Computed values

| Formula | Case | Method | Remark | Result |
|---|---|---|---|---|
| α-cristobalite SiO2(101) with 4.9 single silanols per nm² | reaction O-SiH2(OH)* + H2O → O-SiH(OH)2* + H2 (co-reactant's ligand exchange; following O-H* + SiH2(NEt2)2 → O-SiH2(NEt2)* + HNEt2 and then O-SiH2(NEt2)* + H2O → O-SiH2(OH)* + HNEt2; the grafted Si is bonded to one O of the surface), 1.63 nm² cell | transition-state theory on RPBE//r²SCAN+rVV10 | r2SCAN+rVV10 missed its lab check on barriers; a higher saddle may lie on the way | log10 reaction rate (s⁻¹ per free site, from the gas, 1 Torr, 100 °C) -16.1; log10 reaction rate (s⁻¹ per free site, from the gas, 1 Torr, 200 °C) -12.7; log10 reaction rate (s⁻¹ per free site, from the gas, 1 Torr, 300 °C) -10.5; log10 reaction rate (s⁻¹ per free site, from the gas, 1 Torr, 400 °C) -8.9; log10(k/s⁻¹) from the adsorbed state at 100 °C -9.8; log10(k/s⁻¹) from the adsorbed state at 200 °C -5.5 |
| Si(100)-(2×1), with one NH2 and one H on each dimer, and every NH2 on the same side of the row | reaction N-H* + Si2Cl6 → N-Si(SiCl3)Cl2* + HCl (first ligand exchange; SiCl3 = trichlorosilyl), 1.18 nm² cell | transition-state theory on HSE06-D3(BJ)//r²SCAN+rVV10 | r2SCAN+rVV10 missed its lab check on barriers | log10 reaction rate (s⁻¹ per free site, from the gas, 1 Torr, 200 °C) 3.4; log10 reaction rate (s⁻¹ per free site, from the gas, 1 Torr, 300 °C) 2.6; log10 reaction rate (s⁻¹ per free site, from the gas, 1 Torr, 400 °C) 2.1 |
| amorphous Si3N4 with 4.3 NH2 and 4.3 NH per nm² | reaction N-H* + InMe3 → N-InMe2* + CH4 (first ligand exchange), computational cell spanning 1.16 nm^2 | transition-state theory on HSE06-D3(BJ)//r²SCAN+rVV10 | r2SCAN+rVV10 missed its lab check on barriers; its edge-sharing tetrahedra may be unusually reactive; one patch of a glass that a learned potential made | log10 reaction rate (s⁻¹ per free site, from the gas, 1 Torr, 300 °C) 2.0; log10 reaction rate (s⁻¹ per free site, from the gas, 1 Torr, 400 °C) 1.8; log10(k/s⁻¹) from the adsorbed state at 100 °C -2.2; log10(k/s⁻¹) from the adsorbed state at 200 °C 1.1; log10(k/s⁻¹) from the adsorbed state at 300 °C 3.2; log10(k/s⁻¹) from the adsorbed state at 400 °C 4.7 |
| dimerized Ge(100)-(2×1) with one terminal Ge-H bond per dimer atom | etch step (*Ge)2(*GeH)Ge• + NF3(g) → (*Ge)2(*GeH)GeF + NF2(g) (the dangling bond taking F from NF3), lateral cell size: 1.28 nm² | transition-state theory on HSE06-D3(BJ)//r²SCAN+rVV10 | this method missed its lab check on barriers; semilocal DFT tends to lower or remove radicals' barriers | log10 reaction rate (s⁻¹ per free site, from gas, 1 Torr, 25 °C) -0.9; log10 reaction rate (s⁻¹ per free site, from gas, 1 Torr, 250 °C) 0.9; log10 reaction rate (s⁻¹ per free site, from gas, 1 Torr, 600 °C) 2.1; log10(k/s⁻¹) for barrier crossing from the adsorbed state at 25 °C 7.6 |